Task: estimate the HSE06 result for Cr on Al's site in GaAlSb2 (P-4m2) (an ordered alloy).
Answer: nearest-neighbour Cr–Sb distance, charge state +1 2.67 angstrom, off-center displacement of Cr (charge state +1) 0.09 angstrom, nearest-neighbour Cr–Sb distance, charge state 0 2.66 angstrom, off-center displacement of Cr (charge state 0) 0.09 angstrom, nearest-neighbour Cr–Sb distance, charge state -1 2.67 angstrom and off-center displacement of Cr (charge state -1) 0.03 angstrom